First-principles data

compound	case	method	remark	result
TiN (100), bare	MoCl5 adsorbed on a full inhibitor layer of acetone (bound by acetone → C3H5O* + ½ H2; 3.4 per nm²), A = 1.78 nm², P = 10 Pa	transition-state theory on r2SCAN+rVV10	not checked against measurements; with estimated vibrations	base-10 logarithm of the equilibrium fractional coverage of the intact adsorbate at 400 °C, without reactions 0.0
amorphous SiO2 with 4.1×10¹⁴ OH/cm²	tricarbonyl(trimethylenemethane)ruthenium adsorbed on a full inhibitor layer of benzoic acid (bound by PhCOOH + OH* → C7H5O2* + H2O; 3.4 per nm²), 1.45 nm² surface unit cell	ωB97M-V//r2SCAN+rVV10	not checked against measurements; one patch of a glass that a learned potential made; the slab has a lower form	energy of molecular adsorption, with negative values meaning bound -0.70 eV
(110)-oriented Mo with a (2×1) superstructure of O in threefold hollows (one O per two surface Mo atoms)	reaction MoO2Cl2 → MoO2Cl* + Cl* at a full inhibitor layer of aniline (bound by aniline → C6H6N* + ½ H2; 3.9 per nm²), less one molecule per cell,, 1.82 nm² surface unit cell	r2SCAN+rVV10	not checked against measurements; the inhibitors move aside, over an unknown barrier	reaction energy to the adsorbed products, relative to the separated reactants -1.63 eV
clean Cu(110) surface	tricarbonyl(trimethylenemethane)ruthenium adsorbed on a full inhibitor layer of aniline (bound by aniline → C6H6N* + ½ H2; 3.7 per nm²), less one molecule per cell,, 1.08 nm² surface unit cell	transition-state theory on rev-vdW-DF2//r2SCAN+rVV10	not checked against measurements; with estimated vibrations	log10 of the molecular desorption rate constant in s⁻¹ at 150 °C 12.3
amorphous HfO2 with 6.7×10¹⁴ OH/cm²	reaction O-H* + HfCp(OMe)3 → O-Hf(C5H5)(OMe)2* + MeOH (HfCp(OMe)3 = (cyclopentadienyl)trimethoxohafnium) at a full inhibitor layer of acetic acid (bound by AcOH + OH* → C2H3O2* + H2O; 6.7 per nm²), less one molecule per cell,, A = 1.19 nm², P = 10 Pa	transition-state theory on ωB97M-V//r2SCAN+rVV10	not checked against measurements; a spectator ligand has slipped on or left its metal; an unconfirmed saddle; one patch of a glass that a learned potential made; other bonds change too; with estimated vibrations	activation energy of the reaction from the adsorbed state, from the local Arrhenius slope at 250 °C 0.50 eV; log10 of the forward rate constant from the adsorbed state (s⁻¹) at 250 °C 2.2; log kb (base 10, backward reaction, s⁻¹) at 250 °C 7.9; log10 of the reactive uptake coefficient at 250 °C -7.0
Mo native oxide, modeled as a-MoO3 with 4.1 OH/nm²	reaction O-[C5H5N]* + MoO2Cl2 → O-MoOCl2(O[C5H5N])* at a full inhibitor layer of pyridine (bound by pyridine → C5H4N* + H*; 2.0 per nm²), less one molecule per cell,, 1.46 nm² surface unit cell	optB88-vdW//r2SCAN+rVV10	not checked against measurements; one patch of a glass that a learned potential made	reaction energy to the adsorbed products, relative to the separated reactants 0.05 eV
wurtzite CoO(0001) with 5.7 bridging OH per nm² (a model of cobalt's native oxide), carrying the product of Ru(dmbd)(CO)3 → Ru(dmbd)(CO)2* + CO	reaction Ru(dmbd)(CO)2* + H2 → Ru(dmbd)(CO)(H2)* + CO, 1.40 nm² cell, gas at 10 Pa	transition-state theory on HSE06-D3(BJ)//r2SCAN+rVV10	not checked against measurements; a higher saddle may lie on the way; a lower path may exist; other bonds change too; the ligand could probably leave far faster unaided; with estimated vibrations	log10 of net reaction events per site per second at 150 °C, disregarding competing reactions -16.8; log10 of net reaction events per site per second at 250 °C, disregarding competing reactions -12.6; log10 of net reaction events per site per second at 350 °C, disregarding competing reactions -9.8; log10 of net reaction events per site per second at 450 °C, disregarding competing reactions -7.7
bare Ru(0001)	reaction RuO4 → RuO3* + O* at a full inhibitor layer of butyltrihydroxysilane (bound by Si(nBu)(OH)3 → SiC4H11O3* + ½ H2; 5.1 per nm²), less one molecule per cell,, 1.57 nm² cell	optB88-vdW//r2SCAN+rVV10	not checked against measurements; from a constrained structure, not a true saddle; the reference layer relaxed to a lower form; the top may be a constrained point on the way into the layer	saddle-point energy relative to the isolated reactants -0.29 eV; shift of the transition-state energy by the inhibitor, inhibited less uninhibited surface, each at its best site 4.27 eV
amorphous Si3N4 with 4.3 NH2 and 4.3 NH per nm²	reaction [C9H21NO3Si]H* + Hf(NMe2)4 → [C9H21NO3Si]Hf(NMe2)3* + HNMe2 (Hf(NMe2)4 = tetrakis(dimethylamido)hafnium) at a full inhibitor layer of (3-aminopropyl)triethoxysilane (bound by APTES → SiC9H22NO3* + H*; 1.7 per nm²), 1.16 nm² cell	ωB97M-V//r2SCAN+rVV10	not checked against measurements; its edge-sharing tetrahedra may be unusually reactive; one patch of a glass that a learned potential made; the reference layer relaxed to a lower form; the slab has a lower form	reaction energy to the adsorbed products, relative to the separated reactants -0.96 eV
NiAl (110), bare	reaction HfCp(NMe2)3 → C11H22HfN3* + H* (by C-H scission; HfCp(NMe2)3 = (cyclopentadienyl)tris(dimethylamido)hafnium), A = 0.92 nm², P = 10 Pa	transition-state theory on rev-vdW-DF2//r2SCAN+rVV10	this method missed its lab check on sticking probabilities	log kb (base 10, backward reaction, s⁻¹) at 250 °C 5.4; log10 of the reactive uptake coefficient at 250 °C -7.8
(110)-oriented W with a (2×1) superstructure of O in threefold hollows (one O per two surface W atoms)	reaction MoO2Cl2 → MoOCl2* + O*, A = 1.13 nm², P = 10 Pa	transition-state theory on optB88-vdW//r2SCAN+rVV10	r2SCAN+rVV10 missed its lab check on sticking probabilities; a bond of the adsorbed molecule is much longer than in the gas; a higher saddle may lie on the way; a structure isn't fully relaxed; the path was followed in a higher electronic state; the product can fall back, so it assumes a further step that takes 1 s; with estimated vibrations	log10 of net reaction events per site per second at 150 °C, disregarding competing reactions 2.8; log10 of net reaction events per site per second at 250 °C, disregarding competing reactions 2.4; log10 of net reaction events per site per second at 350 °C, disregarding competing reactions 2.1; log10 of net reaction events per site per second at 450 °C, disregarding competing reactions 0.9
H/Si(100)-(2×1) at one H per dimer atom	reaction Si-H* + Mo(NtBu)2(NMe2)2 → Si-NMe2* + MoH(NtBu)2(NMe2) (Mo(NtBu)2(NMe2)2 = bis(tert-butylimido)bis(dimethylamido)molybdenum), A = 2.36 nm², P = 10 Pa	transition-state theory on r2SCAN+rVV10	this method missed its lab check on sticking probabilities; a lower path may exist; with estimated vibrations	log10 of net reaction events per site per second at 150 °C, disregarding competing reactions -6.1; log10 of net reaction events per site per second at 250 °C, disregarding competing reactions -5.4; log10 of net reaction events per site per second at 350 °C, disregarding competing reactions -4.9; log10 of net reaction events per site per second at 450 °C, disregarding competing reactions -4.5
pair of bare Ru(0001) and, as its reference, amorphous HfO2 with 6.7 OH/nm²	initial uptake of dimethylbis(methylcyclopentadienyl)hafnium with no inhibitor, precursor pressure of 10 Pa	transition-state theory on optB88-vdW//r2SCAN+rVV10 (no better than guessing on published processes)	r2SCAN+rVV10 missed its lab check on sticking probabilities; first steps on ideal surfaces, not a film's selectivity; one patch of a glass that a learned potential made; this approach missed its lab check on selectivity; uptake on HfO2 is rough; uptake on Ru(0001) may be too high	log10 uptake rate on Ru(0001) minus log10 uptake rate on HfO2 at 150 °C 0.7; log10 uptake rate on Ru(0001) minus log10 uptake rate on HfO2 at 250 °C 1.8; log10 uptake rate on Ru(0001) minus log10 uptake rate on HfO2 at 350 °C 2.7
a-TiO2/O-Mo(PhEt)(PhEt·H)* with 4.1 OH nm⁻², formed via O-H* + Mo(PhEt)2 → O-Mo(PhEt)(PhEt·H)*	H2 adsorbed, 1.46 nm² surface unit cell	rev-vdW-DF2//r2SCAN+rVV10	not checked against measurements; one patch of a glass that a learned potential made; the precursor's own reaction is doubtful	energy of molecular adsorption, with negative values meaning bound -0.09 eV
amorphous WO3 with an OH density of 4.1 nm⁻², as a model of native W oxide	reaction C6H11O* + H2 → C6H12O + H* at a full inhibitor layer of 3-hexyne (bound by hexyne + H* → C6H11*; 2.7 per nm²), 1.46 nm² surface unit cell	r2SCAN+rVV10	this method missed its lab check on layers' densities and losses; one patch of a glass that a learned potential made	activation energy from the adsorbed state 2.32 eV; saddle-point energy relative to the isolated reactants 2.26 eV; reaction energy to the adsorbed products, relative to the separated reactants 1.16 eV; reaction energy between isolated reactants and isolated products 1.61 eV; energy of desorption of the volatile product 0.45 eV
amorphous Ta2O5 at 4.7 OH per nm² with surface O-MoOF3* formed via O-H* + MoOF4 → O-MoOF3* + HF	reaction MoOF3* + H2 → MoHOF2* + HF, 1.27 nm² surface unit cell	r2SCAN+rVV10	not checked against measurements; an unconfirmed saddle; one patch of a glass that a learned potential made; the precursor's own reaction is doubtful; the slab has a lower form	activation energy from the adsorbed state 1.27 eV; saddle-point energy relative to the isolated reactants 1.20 eV
a-Al2O3 (F coverage: 7.2 nm⁻²)	reaction HfCl4 → HfCl3* + Cl* at a full inhibitor layer of aniline (bound by aniline → aniline*; 0.9 per nm²), 1.11 nm² surface unit cell	r2SCAN+rVV10	one patch of a glass that a learned potential made; the slab has a lower form	Bader atomic charge of the Al atom taking part in the reaction, at the transition state 2.59 e; Bader atomic charge of the F atom taking part in the reaction, at the transition state -0.86 e; Bader atomic charge of the Hf atom taking part in the reaction, at the transition state 2.55 e; Bader atomic charge of the Cl atom taking part in the reaction, at the transition state -0.70 e
AlN(0001) terminated by 75% Al-NH2 and 25% Al-NH3, following the surface step N-H(s) + MoOCl4 → N-MoOCl3(s) + HCl	reaction MoOCl3* + H2 → MoHCl3(OH)*, A = 1.00 nm², P = 10 Pa	transition-state theory on HSE06-D3(BJ)//r2SCAN+rVV10	not checked against measurements; the polar slab has an unscreened field; the precursor's own reaction is doubtful; with estimated vibrations	log10 of the forward rate constant from the adsorbed state (s⁻¹) at 250 °C -9.0
clean Rh(111) surface	tetrakis(dimethylamido)hafnium adsorbed, 0.99 nm² surface unit cell	optB88-vdW//r2SCAN+rVV10	not checked against measurements; crowded by its periodic images; its electronic state is in doubt; r2SCAN+rVV10's magnetism here may be an artefact	energy of molecular adsorption, with negative values meaning bound -3.33 eV
hydroxylated rutile SnO2(110), with 4.7 terminal OH and 4.7 bridging OH per nm²	reaction O-H* + Ru(EtCp)2 → O-Ru(EtCp)* + EtCpH (Ru(EtCp)2 = bis(ethylcyclopentadienyl)ruthenium) at a full inhibitor layer of (dimethylamino)trimethylsilane (bound by SiMe3(NMe2) + H* → SiC3H9* + C2H7N; 2.3 per nm²), less one molecule per cell,, 1.29 nm² cell	rev-vdW-DF2//r2SCAN+rVV10	not checked against measurements; sensitive to the slab's thickness	reaction energy to the adsorbed products, relative to the separated reactants 0.49 eV; reaction energy between isolated reactants and isolated products 2.00 eV
hydroxylated hexagonal La2O3(0001), with 10.0 OH per nm²	reaction Ru(tmm)(CO)3 → Ru(tmm)(CO)2* + CO (Ru(tmm)(CO)3 = tricarbonyl(trimethylenemethane)ruthenium) at a full inhibitor layer of aniline (bound by aniline + OH* → C6H6N* + H2O; 3.3 per nm²), 1.20 nm² cell, gas at 10 Pa	transition-state theory on r2SCAN+rVV10	not checked against measurements; from a constrained structure, not a true saddle; the slab has a lower form; the surface has many forms, and lower ones may exist; with estimated vibrations	log10 of the frequency factor for reaction of the adsorbed molecule in s⁻¹ at 250 °C 12.3; log10 of the forward rate constant from the adsorbed state (s⁻¹) at 250 °C -24.3